Computed values

| crystal | system | functional | remark | result |
|---|---|---|---|---|
| freestanding anatase-phase (I41/amd) TiO₂ nanosheet with (101) faces and 6 cation layers | 2×1 in-plane supercell, bare slab, 1 Mg replacing Ti plus 1 O vacancy in a 39 Å² cell, dopants in the topmost cation layer | r2SCAN on r2SCAN+rVV10 geometries | not checked against measurements | solution energy (taking up rock-salt MgO and giving off rutile TiO2) 0.729 eV per Mg; change on doping in the vacuum-level step (face near the dopants minus far face) -0.52 eV |
| isolated ZnO(0001) slab of 7 cation planes built from the P6_3mc wurtzite phase | 2×2 periodicity with 2 × (OH⁻ on the positive-polarization face + H⁺ on the negative-polarization face), Mg_Zn doping of 1 per 36 Å² cell in the middle layers | one-shot HSE06 on r2SCAN+rVV10 orbitals and geometries | not checked against measurements | solution energy (taking up rock-salt MgO and giving off wurtzite ZnO) 0.145 eV per Mg |